Pm-3m YMg(110)/Fm-3m copper(111) stack, coincidence cell 3 by r2SCAN+rVV10 => work of separation 2.85 J/m², closest atomic contact across the interface 2.61 Å, ΔΦ (YMg relative to Cu) -1.23 eV
P6/mmm SrPd5(0001)/Fm-3m gold(111) stack by r2SCAN+rVV10 => work of separation 2.87 J/m², closest atomic contact across the interface 2.64 Å, ΔΦ (SrPd5 relative to Au) -0.0961 eV
Fm-3m NaBr(100) on I4/mmm Rb2HgO2(001) by r2SCAN+rVV10 => work of separation 0.245 J/m², closest atomic contact across the interface 3.41 Å, interface dipole potential step ΔV 1.19 eV
Pnma molybdenum digermanide (100)/Cmcm niobium monoboride (001) stack by r2SCAN+rVV10 => work of separation 3.93 J/m², closest atomic contact across the interface 2.19 Å, ΔΦ (MoGe2 relative to NbB) 1.46 eV
R3c bismuth ferrite (11-20)/Fm-3m potassium selenide (110) stack by r2SCAN+rVV10 => work of separation 1.17 J/m², closest atomic contact across the interface 2.68 Å, interface dipole potential step ΔV 1.33 eV
I-42d AgAlSe2(101) on P63/mmc InSe(0001) by r2SCAN+rVV10 => work of separation 0.216 J/m², closest atomic contact across the interface 2.87 Å, interface dipole potential step ΔV 0.302 eV
Re(0001) on YVO4(100) (zircon structure) by r2SCAN+rVV10 (remark: this method failed a lab check: a work of adhesion's change between two substrates) => work of separation 1.00 J/m², effective work of adhesion min(W_sep, 2γ_metal) 1.00 J/m², equilibrium contact angle 133 °
Fm-3m scandium monoselenide (100)/Pnma dinickel silicide (001) stack by r2SCAN+rVV10 => work of separation 2.15 J/m², closest atomic contact across the interface 2.45 Å, ΔΦ (ScSe relative to Ni2Si) -0.961 eV
F-43m SiGe(110)/Fm-3m lead telluride (110) stack by r2SCAN+rVV10 => work of separation 1.01 J/m², closest atomic contact across the interface 2.58 Å, interface dipole potential step ΔV 0.618 eV
P6_3/mmc niobium diselenide (0001)/P4_2/mnm titanium dioxide (100) stack by r2SCAN+rVV10 (remark: this method failed a lab check: work of separation) => work of separation 0.282 J/m²
Pm-3m BaMoO3(110)/P6_3/mmc ruthenium(0001) stack, coincidence cell 2 by r2SCAN+rVV10 => work of separation 2.08 J/m², closest atomic contact across the interface 2.00 Å, ΔΦ (BaMoO3 relative to Ru) -1.77 eV
Pm-3m TiRe(110)/Im-3m molybdenum(110) stack by r2SCAN+rVV10 => work of separation 6.97 J/m², closest atomic contact across the interface 2.63 Å, ΔΦ (TiRe relative to Mo) 0.111 eV
P6_3/mmc Ti2AlN(0001)/Fm-3m titanium nitride (100) stack by r2SCAN+rVV10 => work of separation 3.19 J/m², closest atomic contact across the interface 2.12 Å, ΔΦ (Ti2AlN relative to TiN) 2.03 eV
Pnma germanium selenide (100)/P-3m1 platinum disulfide (0001) stack by r2SCAN+rVV10 => work of separation 0.352 J/m², closest atomic contact across the interface 3.17 Å, interface dipole potential step ΔV -0.307 eV
Pm-3m scandium trialuminide (111)/R-3m yttrium oxyfluoride (0001) stack by r2SCAN+rVV10 (remark: this method failed a lab check: work of separation) => work of separation 0.441 J/m²
Cmcm KCuO2(010) on I4/mcm KN3(112) by r2SCAN+rVV10 => work of separation 0.338 J/m², closest atomic contact across the interface 2.67 Å, interface dipole potential step ΔV -1.89 eV
I4/mmm WSi2(110) on Pm-3m LaZn(111) by r2SCAN+rVV10 => work of separation 2.82 J/m², closest atomic contact across the interface 2.43 Å, ΔΦ (WSi2 relative to LaZn) 1.08 eV
I4_1/amd dimolybdenum nitride (001)/C2/m gallium oxide (100) stack by r2SCAN+rVV10 (remark: this method failed a lab check: work of separation) => work of separation 2.24 J/m²
Im-3 iridium triphosphide (100)/I4/mmm barium orthostannate (001) stack by r2SCAN+rVV10 => work of separation 1.15 J/m², closest atomic contact across the interface 1.67 Å, interface dipole potential step ΔV 3.90 eV
I4/mmm Sr2ZnN2(001) on Fm-3m NaCl(100) by r2SCAN+rVV10 => work of separation 0.853 J/m², closest atomic contact across the interface 2.62 Å, interface dipole potential step ΔV -1.30 eV
Fm-3m silver(100)/Fm-3m aluminum(100) stack, coincidence cell 4 by r2SCAN+rVV10 => work of separation 2.06 J/m², closest atomic contact across the interface 2.56 Å, ΔΦ (Ag relative to Al) -0.0868 eV
Fm-3m Rh(100) on I4/mmm Ba4As2O(001) by r2SCAN+rVV10 (remark: this method failed a lab check: work of separation) => work of separation 1.73 J/m²
Ti-terminated Ti2SC(0001) (211 MAX structure) with a molybdenum(110) overlayer by r2SCAN+rVV10 => work of separation 4.62 J/m², effective work of adhesion min(W_sep, 2γ_metal) 4.62 J/m², equilibrium contact angle 68.3 °, interfacial spacing d 2.39 Å
Cmcm zirconium pentatelluride (010)/Amm2 La4O4Se3(100) stack by r2SCAN+rVV10 (remark: this method failed a lab check: work of separation) => work of separation 0.395 J/m²